DFT results

crystal & symmetry & method & energy relative to the P41212 structure [meV/atom] \\
\hline
fluorite-type SiO$_{2}$ & Fm$\bar{3}$m, No. 225 & non-SCC DFTB (tight binding) & 1594 \\